Computed values

| formula | space group | case | method | remark | result |
|---|---|---|---|---|---|
| gas-phase dissociative electron attachment e⁻ + PMe2(NHMe) → PMe2⁻ + NHMe | - | - | ωB97M-V//ωB97X-D3(BJ) | not checked against measurements | thermodynamic energy threshold E_thr at 0 K 2.64 eV |
| diamond (C) | - | substitutional N atom next to a substitutional O atom, charge -1, atom: N with 3 C at 1.44 to 1.46 Å, part of the defect | HSE06 ΔSCF on r²SCAN geometries | such values missed their lab check | N 1s BE shift referenced to the nitrogen-on-carbon defect with charge +1 -5.20 eV |
| W (110), bare | - | reaction Hf(NMe2)4 → C8H23HfN4* + H* (by C-H scission; Hf(NMe2)4 = tetrakis(dimethylamido)hafnium) at a full inhibitor layer of acetic acid (bound by AcOH → C2H3O2* + ½ H2; 7.4 per nm²), less one molecule per cell,, 1.48 nm² slab cell, gas phase at 10 Pa | transition-state theory on rev-vdW-DF2//r²SCAN+rVV10 | not checked against measurements; with estimated vibrations | Arrhenius activation energy of the reaction from the adsorbed state at 250 °C 2.14 eV; log10 of the rate constant from the adsorbed state in s⁻¹ at 250 °C -12.1; log10 of the reaction probability at 250 °C -28.0 |
| amorphous InGaZnO4 of low density (5.24 g/cm³) | - | H on metal at an O vacancy holding two H (charge +2) | LAK on r²SCAN geometries | such values missed their lab check, which had only other elements; a learned potential made the glass; some sites include a lasting rearrangement of the glass | magnitude of the ²H NQCC C_Q, 8-site average 0.071 MHz; ²H nuclear quadrupole coupling constant C_Q (absolute value, minimum over 8 sites) 0.052 MHz; magnitude of the ²H NQCC C_Q, highest of 8 sites 0.081 MHz; site-to-site variation in the absolute ²H quadrupole coupling constant C_Q (1σ, 8 sites) 0.011 MHz |
| porous OSG (SiCOH) network of composition Si27C18O45H54 with three Si atoms for every two methyl groups | - | reaction Si-O + H2 → Si-H + H-O of one molecule with one Si-O bond, minimum from a search over such bonds | r²SCAN on r²SCAN+rVV10 geometries | the same calculation in r2SCAN+rVV10 missed its lab check on reaction energies; the glass is a bond-switching model | reaction energy ΔE referenced to the isolated molecule and the bare glass, negative if favorable 0.94 eV |
| zinc blende SiGe | F-43m, No. 216 | Y-for-Si substitution, ordered alloy, ground-state structure in each charge state | HSE06 hybrid DFT | not checked against measurements | lowest principal value of the elastic dipole tensor for q = +1, EF = E_VBM (positive = expansive) 3.1 eV; middle of the three eigenvalues of the elastic dipole P, charge state q = +1, Fermi level pinned at the VBM, P > 0 for expansion 6.5 eV; largest principal value of the elastic dipole tensor in charge state +1 with the Fermi level at the VBM (positive for lattice expansion) 11.7 eV |
| the aqueous oxidation of the Si-Ge bond of Si(GeH3)3-GeH3 (a cluster model of SiGe) by H2O2 | - | 3 further explicit waters, etchant at 1 mol/L, multistep oxidation | B3LYP-D4/C-PCM | this method missed its lab check; ωB97M-V's barriers for Ge and SiGe are far above those from measured etch rates | rise in G at 25 °C evaluated between the same two points as the ωB97M-V barrier 136.9 kJ mol⁻¹ |
| gas-phase reaction WO2Cl → WOCl + O | - | - | rev-vdW-DF2//PBE0-D3(BJ) | not checked against measurements | reaction enthalpy at 298 K 744.9 kJ mol⁻¹ |
| Si(100)-(2×1), with one Cl on each dimer atom | - | etch step (*Si)2(*SiCl)SiCl + H2O(g) + H2O(g) → (*Si)2(*SiCl)Si(OH) + HCl(g) + H2O(g) (H2O replacing Cl, with a second H2O as the proton's relay), 1.18 nm² cell | r²SCAN+rVV10 | not checked against measurements | total adsorption energy of the two co-adsorbed reactants (negative for exothermic adsorption) -0.56 eV; E(separated products) − E(separated reactants) 0.11 eV; energy change on forming the adsorbed products from the separated reactants -0.74 eV; E_des (both gaseous products together) 0.85 eV |
| the gas-phase dissociative ionization e⁻ + MgCpH → MgCp⁺ + H + 2 e⁻ | - | - | CCSD(T)//ωB97X-D3(BJ) | not checked against measurements | thermodynamic energy threshold E_thr at 0 K 9.59 eV |
| gaseous SiF2 | - | - | ωB97X-D3(BJ) | - | electric dipole moment 1.09 D |
| polar Pca2₁ HfO2 with cation-site fractions of 12.5% Ga and 12.5% Nb | - | zero stress, single Hf24Ga4Nb4O64 SQS, single domain, axis 1 ∥ long axis, axis 3 ∥ P (fluorite reference) | DFT (PBEsol) | not checked against measurements; functionals disagree widely | piezoelectric modulus e33 -1.75 C/m² |
| Al-site Si at the [001] symmetric tilt Σ5 (310) boundary in the L1₂ intermetallic Al3Sc | - | 1 solute atom per 1.06 nm² | RPBE | not checked against measurements | Δ(2γ_int) per solute atom in the Rice-Wang model, solute at its most stable site on either fracture surface (negative = embrittling) -0.24 eV |
| SiO2 (amorphous, free surface OH: 1.4 nm⁻²) | - | etch step (*O)SiF3 + HF(g) + H2O(g) → *OH + H2O(g) + SiF4(g) (HF breaking the last Si-O back bond, with H2O as the proton's relay; once the site has reacted with 2 HF), at the Si atom initially coordinated to three F at 1.56, 1.57 and 1.58 Å and one O at 1.59 Å, breaking the 1.59 Å bond, 1.45 nm² supercell | r²SCAN+rVV10 | this method missed its lab check on barriers; a higher saddle may lie on the way; one patch of a glass that a learned potential made; one site of one small amorphous model; the saddle covers only a later part of the step; the saddle covers only part of the step; the surface is metastable, as it has a lower form | ΔE‡_rev (adsorbed products → TS) 0.42 eV |
| ligand-exchange pathway from SiHCl3 + Zn(C2H5)2 to SiHCl2CH2CH3 + Zn(C2H5)Cl in the gas phase | - | - | transition-state theory with Eckart tunneling on ωB97M-V//ωB97X-D3(BJ) | not checked against measurements | log10 of the bimolecular rate constant in cm³/(molecule·s) at 100 °C (high-pressure limit) -25.5; log10 of the bimolecular rate constant in cm³/(molecule·s) at 200 °C (high-pressure limit) -23.4; log10 of the bimolecular rate constant in cm³/(molecule·s) at 300 °C (high-pressure limit) -22.0; log10 of the bimolecular rate constant in cm³/(molecule·s) at 400 °C (high-pressure limit) -21.0 |
| the reaction Co(PF3)* → Co* + PF3* on Co/Si-terminated CoSi(100) precovered with 15.4 Si per nm² | - | 1.17 nm² cell | RPBE//rev-vdW-DF2 | this method puts whole depositions too far uphill; the surface itself rearranges; the layer rearranges into a higher form than its reference, and a lower one may exist | ΔE of reaction with adsorbates at infinite separation 0.92 eV |
| Al_Si substitutional defect at the Σ5 (310)[001] symmetric tilt GB in NiSi2 (fluorite) | - | 1 solute atom per 0.92 nm² | DFT (PBEsol) | not checked against measurements | lowest segregation energy, referenced to a substitutional site in bulk NiSi2 (negative values favour segregation) 0.00 eV |
| gaseous Si(iBu)F2 | - | name: difluoro(isobutyl)silicon | binary-encounter-Bethe (BEB) theory on Hartree-Fock orbitals with an ωB97M-V threshold | not checked against measurements | total electron-impact ionization cross section at 70 eV 14.2 Å²; total electron-impact ionization cross section at 100 eV 14.2 Å²; total electron-impact ionization cross section at 200 eV 11.7 Å²; total electron-impact ionization cross section at 500 eV 7.11 Å²; total electron-impact ionization cross section at 1000 eV 4.37 Å² |
| bcc Ta Σ3[1-10](55-4)/(-1-18) ATGB | - | - | r2SCAN meta-GGA | not checked against measurements | ideal work of separation 5.10 J/m2 |
| beta-Ga2O3 | - | Ga monovacancy, charge -2, spin 1/2, on the Ga site with 4 O at a mean 1.84 Å, about Cs symmetry, nucleus: Ga with 6 O at 1.91 to 2.11 Å, 1.98 Å from the atom with the most spin, mean of 2 alike | DD-PBE0 on HSE06 geometries | the state is in doubt; the isotropic part lacks core polarization | ⁶⁹Ga isotropic hyperfine coupling -83.3 MHz; anisotropic part (A∥ − a_iso)/2 of the ⁶⁹Ga hyperfine interaction -0.71 MHz |
| amorphous In-Ga oxide (In:Ga = 1:1) | - | Ga atom (bonded to 4 O at 1.84 to 1.90 Å) (the higher in coupling of 2 such), defect-free, quenched sample 1 | r2SCAN meta-GGA | such values missed their lab check; a learned potential made the glass | quadrupole interaction constant C_Q of the ⁷¹Ga nucleus -8.2 MHz; quadrupolar asymmetry 0.83 |
| HCl/In2O3(111) (bixbyite phase, coverage 3.4 nm⁻², clean starting surface) | - | A = 1.78 nm² per surface cell | r²SCAN+rVV10 | - | no. of broken back bonds (whole cell) 0.0 |
| S_ad on free-standing ML GaS | - | - | dielectric-dependent range-separated hybrid r²SCAN | - | preferred charge state when the Fermi level lies at the middle of the band gap 0.00 e; upper end of the range of stable charges 1 e; lowest thermodynamically stable charge state -1 e |
| gas-phase reaction Ir(OAc)3 → Ir(OAc)2 + OAc | - | - | r²SCAN-D4//PBE0-D3(BJ) | not checked against measurements | bond dissociation energy at 298 K (as an enthalpy) 307.7 kJ mol⁻¹ |